* Bi2 Ga1 Tl1 (P4/mmm), [100] axis strained by +1.6%, remaining dimensions unchanged: PBEsol (remark: doubtful) mean Fermi velocity ⟨vF⟩ 6.287 10⁵ m/s
* Cu3 La1 S3 (R-3): LDA (remark: doubtful) directionally averaged hole effective mass (harmonic mean) 0.429 m0
* Ga1 In1 O6 Sc2 (R3): PBE stiffness matrix element C33 239.2 GPa, stiffness matrix element C44 67.23 GPa, Poisson's ratio from the Hill-averaged bulk and shear moduli 0.314, polycrystalline P-wave velocity 7.114 km s⁻¹, transverse acoustic velocity vT in polycrystalline form 3.704 km s⁻¹, Debye temperature from elastic wave velocities 542.1 K
* Hf1 Rh3 (Pm-3m), -3.6% biaxial strain in (001), no Poisson relaxation: rev-vdW-DF2 DOS near EF (about ±0.2 eV) 0.813 states/eV per atom, mean Fermi velocity ⟨vF⟩ 4.656 10⁵ m/s, strain energy 70.66 meV/atom, average in-plane stress (σxx + σyy)/2 (tensile > 0) -22.81 GPa
* C14 Ge1 Si1 (Imm2), +0.75% biaxial strain parallel to (100): HSE06@PBE calculated E_gap 2.4 eV
* AuSb3 (P4/mmm): optB88-vdW (remark: doubtful) DOS near EF (about ±0.2 eV) 0.468 states/eV per atom, mean Fermi velocity ⟨vF⟩ 10.25 10⁵ m/s
* AlB7As8 (Imm2): PET-MAD-S 1.6+D3(BJ) (machine-learned potential) volume per atom 19 Å³/atom
* Ba1 Fe2 O8 P2 (P-1), ε_[010] = +0.8%, uniaxial: SevenNet-l3i5 (machine-learned potential) (remark: doubtful) strain energy 0.260 meV/atom, longitudinal stress in uniaxial tension (+) or compression (−) 0.839 GPa
* Hf1 Se4 Zr1 (P-3m1): PBE+D3(BJ) (remark: doubtful: the gap is so narrow that the bands may be crossed or inverted) calculated direct band gap 0.978 eV
* trigonal Te: PBEsol bulk modulus B0 37 GPa; vs lab value: bulk modulus = 22 GPa (trigonal)
* ScInN2 (P4/mmm), +2.25% shear strain between [100] and [001]: PBEsol (remark: without LO-TO splitting) highest phonon wavenumber at q = 0 (without LO–TO splitting) 508 1/cm
* ZrGeN2 (P4/mmm): PBE calculated E_gap 0.0 eV